Simulation summary

Within MS-B86bl, W2IrNi (Pmm2) is found to have an energy of formation of -0.13 eV per atom.
Within SevenNet-0 (machine-learned potential), VCo2Al (Fm-3m) is found to have an energy of formation of -0.43 eV per atom.